Li6UHf2N6 (lithium uranium hafnium nitride) [P-31m, No. 162] / r2SCAN meta-GGA / magnetic moment: 0.00 μB per atom
Ba4Ni21Ga11 intermetallic [Pmm2, No. 25] / r2SCAN meta-GGA (remark: the magnetic order is undecided) / magnetic moment: 0.05 μB per atom
Ce2BiO6 [I4/mmm] / r2SCAN+rVV10 / magnetic moment: 0.00 μB per atom
Ti2O3(HF)(OH)F·2H2O [P-1] / r2SCAN+rVV10 / magnetic moment: 0.00 μB per atom
Mg3TeSe2 [Immm] / r2SCAN+rVV10 / magnetic moment: 0.00 μB per atom
K4MgS3 (potassium magnesium sulfide) [C222_1, No. 20] / r2SCAN+rVV10 / magnetic moment: 0.00 μB per atom
Ba2Rh2Cu4P5 (barium rhodium copper phosphide) [I4/mmm, No. 139] / r2SCAN meta-GGA / magnetic moment: 0.00 μB per atom
NiGaF7 (nickel gallium fluoride) [P2_1/c, No. 14] / r2SCAN+rVV10 / magnetic moment: 0.00 μB per atom
InAlSb2 [I-42d] / HSE06 hybrid DFT / magnetic moment: 0.00 μB per atom
Mg2SnP2 (magnesium tin phosphide) [P-3m1, No. 164] / r2SCAN+rVV10 / magnetic moment: 0.00 μB per atom
NiGaSn intermetallic [R-3m, No. 166] / DFT (PBEsol) / magnetic moment: 0.00 μB per atom
Ga2O3 [Ia-3] / r2SCAN+U / magnetic moment: 0.00 μB per atom
CdIn2ZrS6 (cadmium indium zirconium sulfide) [I4_1/amd, No. 141] / r2SCAN+rVV10 / magnetic moment: 0.00 μB per atom
K7NdIrTa7O24 [P1, No. 1] / r2SCANh (remark: 4f moments left out) / magnetic moment: 0.00 μB per atom
Ba3Ge4Se [I4/mcm] / r2SCAN+rVV10 / magnetic moment: 0.00 μB per atom
Ge2Si [Imma] / r2SCAN meta-GGA / magnetic moment: 0.00 μB per atom